First-principles data

Within r²SCAN on r²SCAN+rVV10 geometries, an O atom (in C6H15O3Si; bonded to C and Si; accepting an H bond from O) of reacted Si(OEt)4 (split into C6H15O3Si (on O) and C2H5O (on Si)) on dehydrated amorphous SiO2 surface exposing strained silicon atoms and bearing 1.4 free OH groups per square nanometer (coverage 0.69 × 10¹⁴ cm⁻²) (remark: one small patch, and a learned potential made the glass; the surface is metastable, as it has a lower form; other products may be lower) is found to have a ground-state Bader charge of O of -1.40 e, a Bader charge on O in the core-hole state, including the charge of the hole of -0.80 e and a screening electrons gained by the adsorbate with the core hole (Bader count, which overstates charge transfer) of 0.11.